{"compound": "the aqueous cleavage of the Si-N bond of Si(NH2)2(OH)-NHSiH3 (a cluster model of silicon nitride) by OH⁻", "system": "3 further explicit waters, etchant at 1 mol/L, an alternative to the lowest path found, associative path", "method": "r2SCAN-D4/SMD//B3LYP-D4", "remark": "this method missed its lab check; ωB97M-V's Si-N barriers are far below those from measured etch rates", "Gibbs energy barrier at 25 °C (largest rise from the reactants or any minimum reached first) [kJ/mol]": 57.2}
{"compound": "α-Al2O3", "space_group": "R-3c", "system": "C on Al's site next to Si on Al's site, charge +2, atom: C with 3 O at 1.30 Å, part of the defect", "method": "r2SCAN ΔSCF", "remark": "such values missed their lab check", "initial-state part of the C 1s shift (relative to C on Al's site at charge +1) [eV]": 0.32}
{"compound": "slab model of the monoclinic HfO2 (111) surface (P21/c, free-standing, 8 cation layers)", "system": "equilibrium in-plane lattice, per-area values based on the as-cut area, adsorbate-free", "method": "r2SCAN+rVV10", "remark": "not checked against measurements", "surface energy (mean of both faces) [J/m2]": 1.69, "energy relative to the bulk monoclinic (P21/c) phase [meV per cation]": 320.8, "magnitude of the difference between its faces' vacuum levels [eV]": 0.00}
{"compound": "elementary step CH3CO* + * → CH3C* + O* on Pt(111)", "method": "harmonic transition-state theory on rev-vdW-DF2", "remark": "this method missed its lab check on barriers", "log10 of the forward rate constant in s⁻¹ (200 °C)": -8.8, "log10 of the forward rate constant in s⁻¹ (300 °C)": -5.1, "log10 of the forward rate constant in s⁻¹ (400 °C)": -2.5, "log10 of the backward rate constant in s⁻¹ (300 °C, per site at unit coverages)": -1.8}
{"compound": "the reaction SiF3N(CH3)2* → SiF2N(CH3)2* + F* on Si-terminated NbSi2(10-12)", "method": "r2SCAN+rVV10//rev-vdW-DF2", "remark": "not checked against measurements", "reaction energy (each species adsorbed separately) [eV]": -0.89}
{"compound": "a-InGaZnO4 model prepared by cooling at 270 K/ps", "system": "O atom (bonded to 1 In, 1 Ga and 2 Zn; 3.86 Å from the defect) at interstitial H (charge -1; as H on metal; nearest metals Zn at 1.7 Å, In at 2.0 Å, Zn at 2.1 Å, Ga at 2.7 Å and Ga at 3.4 Å)", "method": "r2SCAN", "remark": "not checked against measurements; a learned potential made the glass; usually not the lowest form at this charge; without the cell's charged background, about 0.2 eV higher per unit of positive charge; with the core hole its sign may differ", "initial-state O 1s binding-energy shift (relative to its element's mean in the defect-free film) [eV]": 0.18, "initial-state O 1s binding-energy shift (relative to the same atom without the defect) [eV]": 0.03}
{"compound": "polar Pca2₁ Hf0.5Zr0.5O2 containing Sc on 6.25% of cation sites together with compensating O-site vacancies on 1.56% of O sites", "system": "(001)-oriented film at -2% biaxial strain, single Hf15Zr15Sc2O63 special quasirandom structure", "method": "LDA", "remark": "not checked against measurements", "lattice constant a [Å]": 5.083, "lattice constant b [Å]": 4.896, "lattice constant c [Å]": 5.097}
{"compound": "gas-phase ion-pair formation e⁻ + GeH3(iPr) → GeH2(iPr)⁺ + H⁻ + e⁻", "method": "PBE0-D3(BJ)//ωB97X-D3(BJ)", "remark": "not checked against measurements", "thermochemical threshold energy at 0 K [eV]": 9.92}
{"compound": "beta-Si3N4", "system": "titanium–hydrogen defect pair (Ti(Si)–H(i)), C1-symmetric defect with net charge +1", "method": "HSE06 at r2SCAN's lattice", "bond length H-N (at the defect) [Å]": 1.068, "distance H···N (to the nearest acceptor that the defect's H faces) [Å]": 1.642}
{"compound": "Al", "space_group": "Fm-3m", "system": "free-standing 0.69 nm thick (111) film, 3 atomic layers, with 7.3 Cl atoms/nm² adsorbed in an ordered layer on the top face, 300 K, current along [1-21]", "method": "RPBE on rescaled r2SCAN geometries", "remark": "not checked against measurements; partly reconstructed from the ideal cut; the adsorbed atoms are so close that they probably repel and overlap", "ballistic conductance per width (Fermi level shifted by -0.2 eV) [G₀/nm]": 12.2, "ballistic conductance per width (Fermi level shifted by -0.1 eV) [G₀/nm]": 12.6, "ballistic conductance per width (Fermi level shifted by +0.1 eV) [G₀/nm]": 13.6, "ballistic conductance per width (Fermi level shifted by +0.2 eV) [G₀/nm]": 13.6}
{"compound": "SiH2I2 on clean Rh(111)", "system": "coverage 1.01 per nm², reacted: split into SiH (on Rh), H (on Rh) and 2 × I (on Rh), 1 Si-H and 2 I-Si bonds opened", "method": "rev-vdW-DF2", "shortest bond from adsorbate Si to surface Rh [Å]": 2.29}
{"compound": "amorphous TiO2 film surface with an areal OH density of 4.1/nm²", "system": "reaction C5H13O3Si* + H2O → C5H14O3Si + OH* at a full inhibitor layer of trimethoxy(propyl)silane (bound by Si(nPr)(OMe)3 + H* → SiC5H13O2* + CH4O; 2.0 per nm²), cell footprint 1.46 nm², gas pressure set to 10 Pa", "method": "transition-state theory on rev-vdW-DF2//r2SCAN+rVV10", "remark": "r2SCAN+rVV10 missed its lab check on layers' densities and losses; one patch of a glass that a learned potential made; the loss may only thin the layer; the reference surface relaxed to a lower form; with estimated vibrations", "log10 of the net rate per site in s⁻¹, ignoring competing reactions (150 °C)": -6.5, "log10 of the net rate per site in s⁻¹, ignoring competing reactions (250 °C)": -4.0, "log10 of the net rate per site in s⁻¹, ignoring competing reactions (350 °C)": -2.8, "log10 of the net rate per site in s⁻¹, ignoring competing reactions (450 °C)": -2.2}
{"compound": "Σ5 (001) twist grain boundary in bcc Mo", "method": "RPBE", "remark": "not checked against measurements", "work of separation [J/m²]": 4.06}
{"compound": "NiCl2⁻ formation through loss of neutral H2O in DEA to gaseous NiCl2(OH2)", "method": "B2GP-PLYP-D3(BJ)//ωB97X-D3(BJ)", "remark": "not checked against measurements", "thermochemical threshold energy at 0 K [eV]": -2.63}
{"compound": "TiRe", "space_group": "Pm-3m", "system": "(001) top surface, current in that plane and perpendicular to [100], single crystal with fully diffuse surfaces", "method": "r2SCAN + a Boltzmann size-effect model", "remark": "not checked against measurements; its bulk resistivity comes from a calculation that missed its lab check", "thin-film resistivity at 295 K (5 nm thick) [μΩ cm]": 12.9, "thin-film resistivity at 295 K (10 nm thick) [μΩ cm]": 9.72, "thin-film resistivity at 295 K (20 nm thick) [μΩ cm]": 8.06}
{"compound": "gaseous HfCl2(NiPr2)", "system": "name: dichloro(diisopropylamido)hafnium", "method": "ωB97M-V//ωB97X-D3(BJ)", "remark": "not checked against measurements", "adiabatic electron affinity [eV]": 0.82}
{"compound": "reaction cyclo[CH2CH2CH2CH2CH2CH]* → cyclo[CH2CH2CH2CH2CHCH]* + H* on Al-terminated γ-TiAl(110)", "method": "harmonic transition-state theory on optB88-vdW//rev-vdW-DF2", "remark": "the same calculation in rev-vdW-DF2 missed its lab check on barriers", "log10 of the forward rate constant in s⁻¹ (200 °C)": 3.1, "log10 of the forward rate constant in s⁻¹ (300 °C)": 4.9, "log10 of the forward rate constant in s⁻¹ (400 °C)": 6.1, "log10 of the backward rate constant in s⁻¹ (300 °C, per site at unit coverages)": 2.0}
{"compound": "gaseous HfOF", "system": "name: fluorooxohafnium", "method": "CCSD(T)//ωB97X-D3(BJ)", "remark": "not checked against measurements", "vertical ionization energy [eV]": 7.80, "adiabatic ionization energy [eV]": 7.74, "vertical electron affinity [eV]": 1.97, "adiabatic electron affinity [eV]": 2.03, "anion vertical detachment energy [eV]": 2.07}
{"compound": "the gas-phase ion-pair formation e⁻ + Hf(NMe2)3(NEtMe) → Hf(NMe2)2(NEtMe)⁺ + NMe2⁻ + e⁻", "method": "ωB97M-V//ωB97X-D3(BJ)", "remark": "not checked against measurements", "thermochemical threshold energy at 0 K [eV]": 8.91}
{"compound": "gaseous MnF4", "system": "name: manganese tetrafluoride", "method": "ωB97M-V//ωB97X-D3(BJ)", "Mn 3d share of the orbital emptied by vertical ionization [%]": 51, "F 2p share of the orbital emptied by vertical ionization [%]": 47, "root-mean-square radius of the orbital emptied by vertical ionization [Å]": 1.3}
{"compound": "Al(CH3)ClI adsorbed on the Al/Sc termination of Al3Sc(111)", "method": "detailed balance with unit sticking on RPBE//rev-vdW-DF2", "remark": "the same calculation in rev-vdW-DF2 missed its lab check on binding energies; some starts fell apart, so it may be short-lived", "log10 of the desorption rate constant in s⁻¹ (200 °C)": 6.7, "log10 of the desorption rate constant in s⁻¹ (300 °C)": 8.5, "log10 of the desorption rate constant in s⁻¹ (400 °C)": 9.8}
{"compound": "vdW stack of 5 MoSe2 monolayers ordered AbA/BcB/AbA/BcB/AbA from the bottom up", "system": "stacking written from the bottom layer up, anion sites capitalized", "method": "HSE06 on r2SCAN+rVV10 geometries", "remark": "not checked against measurements", "conduction band minimum relative to the vacuum above (at 0.56 of the way from Γ to K) [eV]": -3.886, "share of the conduction band minimum on layer 1 from the bottom [%]": 9, "share of the conduction band minimum on layer 2 from the bottom [%]": 22, "share of the conduction band minimum on layer 3 from the bottom [%]": 37, "share of the conduction band minimum on layer 4 from the bottom [%]": 22, "share of the conduction band minimum on layer 5 from the bottom [%]": 9}
{"compound": "gas-phase reaction AlCl2(NHtBu) → AlCl2(NH2) + Me2C=CH2", "method": "PBE0-D3(BJ)", "remark": "not checked against measurements", "activation enthalpy at 298 K (one step) [kJ/mol]": 289.7, "activation entropy at 298 K and 1 bar (one step) [J/(mol K)]": 17}
{"compound": "the reaction RuO(PhEt)* → Ru(PhEt)* + O* on Ru(10-11)", "system": "PhEt: ethylbenzene", "method": "rev-vdW-DF2", "remark": "this method missed its lab check", "activation barrier from the adsorbed reactant [eV]": 0.38}